Formula	Symmetry	System	Theory	Largest shift of a host atom [Å]
BaMnWO₆ (barium manganese tungsten oxide)	P312	neutral Ba self-interstitial, 27-atom host supercell	DFT-HSE06	2.813